At the DFT-r2SCAN level, Sc5Al4 (P63/mcm) shows a density ρ of 3.01 g cm⁻³, an energy above the lowest-energy combination of other phases of 50 meV per atom, a cohesive energy (E_coh) of 4.23 eV atom⁻¹ and a DOS(E_F) of 0.83 per eV per atom.